Calculated properties

With harmonic transition-state theory on optB88-vdW//rev-vdW-DF2, we obtain for the reaction NH3* + O* → NH2* + OH* on Mo(110) precovered with 10.7 O per nm² (1.12 nm² cell) (remark: the same calculation in rev-vdW-DF2 missed its lab check on clean surfaces' barriers; the layer has a lower arrangement that the search missed; the layer rearranges into a higher form than its reference, and a lower one may exist) a log10 of the forward rate constant in s⁻¹ (200 °C, per site at unit coverages) of 0.3, a log10 of the forward rate constant in s⁻¹ (300 °C, per site at unit coverages) of 2.4, a log10 of the forward rate constant in s⁻¹ (400 °C, per site at unit coverages) of 3.9 and a log10 of the backward rate constant in s⁻¹ (300 °C, per site at unit coverages) of 5.0.
Calculations on the reaction Ru(Me-amd)2(CO)* → Ru(Me-amd)(CO)* + Me-amd* on Ru(0001) (Me-amd: N,N'-dimethylacetamidinate) with harmonic transition-state theory on r2SCAN+rVV10//rev-vdW-DF2 (remark: the same calculation in rev-vdW-DF2 missed its lab check on barriers) yield a log10 of the forward rate constant in s⁻¹ (200 °C) of 9.0, a log10 of the forward rate constant in s⁻¹ (300 °C) of 10.1, a log10 of the forward rate constant in s⁻¹ (400 °C) of 10.8 and a log10 of the backward rate constant in s⁻¹ (300 °C, per site at unit coverages) of 4.1.